Simulation summary

- SrIn$_{2}$S$_{4}$ (strontium indium sulfide) (space group #70), antisite sulfur on the indium sublattice, 32h position, fractional coordinates 0.09, 0, 0.95, optimal growth conditions for forming this defect: r²SCAN+rVV10 with HSE06 band edges formation energy (E$_{F}$ = E$_{g}$/2) 1.56 eV
- wurtzite GaN (space group #186), arsenic dopant on a nitrogen site paired with an oxygen dopant on a nitrogen site: HSE06 binding energy E$_{b}$ for p-type limit, E$_{F}$ = E$_{v}$ (> 0 is attractive) -0.26 eV, binding energy E$_{b}$ for E$_{F}$ = E$_{v}$ + E$_{g}$/2 (> 0 is attractive) 0.08 eV, binding energy E$_{b}$ for n-type limit, E$_{F}$ = E$_{c}$ (> 0 is attractive) 0.08 eV, binding energy E$_{b}$ for neutral pair from neutral constituents (> 0 is attractive) 0.08 eV
- CsAgO (cesium silver oxide) (space group #139), oxygen monovacancy: HSE06 (remark: further charges may be stable) (+1/0) thermodynamic transition level above the valence band edge 0.74 eV, (+1/0) thermodynamic transition level below the conduction band edge 2.00 eV
- 4H-SiC (space group #186), beryllium dopant on a silicon site paired with a chlorine dopant on a carbon site: r²SCAN E(d = 3.61 Å) − E(nearest pair) for q = +1 (lowest found) 2.13 eV